First-principles data

ordered CsCuTe$_{0.25}$Se$_{0.75}$ (Cm, No. 8) by MS-B86bl (remark: doubtful: it includes the strain energy of another functional's geometry) => ΔH$_{mix}$ relative to CsCuSe (Cmcm) and CsCuTe (Cmcm) 3.943 meV per atom